Compound; Symmetry; Case; Theory; Calculated band-gap energy [eV]
SnBe2SiP4; I-4, tetragonal; biaxially strained by +2% in the (001) plane; PBEsol; 0.90
TiVCN; R-3m, rhombohedral; -; HSE06; 0.00